1. a-InGaZnO₄ (cooling rate 3 K/ps), O atom (neighbours Ga at 1.89 Å (which has 3 O), In at 2.15 Å (6 O), Zn at 2.16 Å (5 O), In at 2.30 Å (6 O); 3.28 Å from the defect) at an O vacancy (charge +1; the missing O was bonded to 1 Ga and 2 Zn; nearest metals Ga at 1.8 Å, Zn at 2.1 Å, Zn at 2.1 Å, Zn at 3.2 Å and Zn at 3.5 Å): r2SCAN (remark: a learned potential made the glass; this form is never the stable one in HSE06) Ns↑ − Ns↓ in the atom's PAW sphere 0.004 electrons, p-orbital spin population in the atom's PAW sphere 0.046 electrons